Simulation summary

1. K2SbBr5 [C2]: r²SCAN+rVV10 Sb–Br nearest-neighbor distance 2.62 Å, K–Br nearest-neighbor distance 3.22 Å
2. La4PtGa12 [Im-3m]: r²SCAN electronic density of states N(E_F) with SO coupling 0.25 per eV per atom